Simulation summary

formula  functional  remark  E_th (thermochemical, 0 K) [eV]
electron-attachment-induced cleavage of vapor-phase WH2Cl4 into neutral WHCl4 and the atomic hydrogen anion  ωB97M-V//ωB97X-D3(BJ)  not checked against measurements  1.11
the gas-phase dissociative ionization e⁻ + SnHBr → SnBr + H⁺ + 2 e⁻  B2GP-PLYP-D3(BJ)//ωB97X-D3(BJ)  not checked against measurements  15.98
the gas-phase ion-pair formation e⁻ + SiEtF → SiF⁻ + C2H5⁺ + e⁻  PBE0-D3(BJ)//ωB97X-D3(BJ)  not checked against measurements  10.13
the gas-phase dissociative ionization e⁻ + Mo(NtBu)2Br2 → Mo(NtBu)Br2⁺ + NtBu + 2 e⁻  r²SCAN-D4//ωB97X-D3(BJ)  not checked against measurements; the double hybrid and the other functionals disagree  12.00